Computed values

Task: estimate the r2SCAN+rVV10 result for vacancy-compensated Sc-doped rocksalt ZnO (Sc on 8.33% and vacancies on 4.17% of all cation sites) (no applied stress, one SQS realization with cell contents Zn₄₂Sc₄O₄₈).
Answer: a-axis lattice parameter 4.268 Å

Q: What does DFT (PBEsol) give for wurtzite ZnS doped with 16.7% Cd on the cation sites (no applied stress, one SQS realization with cell contents Zn₄₀Cd₈S₄₈) (remark: not checked against measurements)?
A: The a-axis lattice parameter is 3.837 Å and the c lattice parameter is 6.289 Å.

Task: estimate the DFT (PBEsol) result for perovskite CaTiO3 with 6 Ba for Ca and 6 Zr for Ti in 8 formula units (one quasi-random cell, stress-free, space group P1, pseudocubic axes a ≤ b ≤ c) (remark: not checked against measurements).
Answer: cell length a 4.084 Å, unit cell parameter b 4.096 Å, unit cell parameter c 4.131 Å and cell volume divided by the number of formula units 69.10 Å3

Task: estimate the DFT (r2SCAN) result for polar o-Hf₀.₇₅Zr₀.₂₅O₂ with 6.25% of the cations replaced by Gd and 1.56% of the O sites left vacant as compensation (no applied stress, one SQS realization with cell contents Hf₂₃Zr₇Gd₂O₆₃) (remark: not checked against measurements).
Answer: a-axis lattice parameter 5.275 Å, b-axis lattice parameter 5.059 Å and c lattice parameter 5.100 Å

Task: estimate the DFT (PBEsol) result for magnesium and titanium co-doped AlN, hexagonal BN-like polymorph with planarity enforced, 8.33% and 8.33% of cation sites respectively (in-plane cell vectors of the wurtzite phase's (0001) plane scaled by +1% biaxial strain, one special quasi-random Al₄₀Mg₄Ti₄N₄₈ cell) (remark: not checked against measurements).
Answer: a-axis lattice parameter 3.187 Å and c lattice parameter 4.354 Å

Task: estimate the r2SCAN+rVV10 result for a perovskite (BaTiO₃)_8 cell with In occupying 1 and Nb occupying 1 of the Ti positions (stress-free monoclinic Cm phase, most stable ordering found, pseudocubic frame with a ≤ b ≤ c) (remark: not checked against measurements).
Answer: cell length a 4.029 Å, unit cell parameter b 4.029 Å, unit cell parameter c 4.083 Å, cell volume divided by the number of formula units 66.27 Å3, average inter-octahedral bond angle at the shared anions 173.0 ° and maximum deviation from 90° of the angles between lattice vectors 0.2 °

Q: What does DFT (r2SCAN) give for wurtzite ZnO doped with 25% Ca on the cation sites (film orientation (0001), -2% biaxial strain, Zn₃₆Ca₁₂O₄₈ simulation cell, one quasi-random structure) (remark: not checked against measurements)?
A: The a-axis lattice parameter is 3.311 Å and the c lattice parameter is 5.376 Å.

Q: What does r2SCAN+rVV10 give for layered hexagonal (held flat) Zn0.67Mg0.33O with Ca on 8.33% of the cation sites (stress-free, one quasi-random Zn28Mg16Ca4O48 cell) (remark: not checked against measurements)?
A: The a-axis lattice parameter is 3.485 Å and the c lattice parameter is 4.366 Å.